Compound & Space group & Case & Theory & Result \\
\hline
Rb$_2$AgTlF$_6$ & C2/m & +2% strain along the [100] axis, no transverse cell relaxation & PET-OMAD-S (machine-learned potential) & E$_{strained}$ − E$_{unstrained}$ 1.284 meV per atom; tension-positive uniaxial stress 1.127 GPa \\
Mg6GeO8 & Fm-3m & -1.6% biaxial strain in the (001) plane & rigid-ion Morse (force field) & E$_{strained}$ − E$_{unstrained}$ 4.520 meV per atom; mean in-plane normal stress in the tension-positive convention -4.625 GPa \\